Calculated properties

solid MnCl2 [R-3m], etch reaction MnCl2(s) + 2 NMe3(g) → MnCl2(NMe3)2(g) / ωB97M-V//r2SCAN+rVV10 (remark: only r2SCAN+rVV10 has a lab check's verdict) / overall reaction energy per atom removed 0.05 eV
W(110)-(2×1) with 0.5 ML of O in threefold hollow sites, Cl atom (in ClMoO2; bonded to Mo) of the adsorbed product of the step MoO2Cl2 → MoO2Cl* + Cl*, surface coverage 0.88 nm⁻² / r2SCAN ΔSCF on r2SCAN+rVV10 geometries (remark: its lab check passed, but had no case like this; the product may have lower forms) / core-level Cl 2p3/2 binding energy (from the Fermi level, calibrated to one measured line) 198.14 eV
fluorine-passivated anatase TiO2(101), 5.2 terminal + 5.2 bridging F per nm², C atom (bonded to O and 2 C; one of 2 alike) of intact adsorbed acetylacetone (enol), surface coverage 0.86 nm⁻² / r2SCAN on r2SCAN+rVV10 geometries (remark: a bond of the surface opens) / Bader charge of C (ground state) 0.75 e / Bader charge of C (with the core hole, counting its charge) -0.27 e / adsorbate's gain of Bader electrons with the core hole (which overstates the charge transfer) 0.18 / range of the initial-state C 1s shifts over the like atoms (highest less lowest) 0.07 eV
the reaction Hf(N(CH3)2)2Cp(NH)* → Hf(N(CH3)2)2CpN* + H* on Hf/N-terminated HfN(100) / harmonic transition-state theory on optB88-vdW//rev-vdW-DF2 (remark: the same calculation in rev-vdW-DF2 missed its lab check on barriers) / log10 of the forward rate constant in s⁻¹ (200 °C) -8.8 / log10 of the forward rate constant in s⁻¹ (300 °C) -4.9 / log10 of the forward rate constant in s⁻¹ (400 °C) -2.2 / log10 of the backward rate constant in s⁻¹ (300 °C, per site at unit coverages) -3.9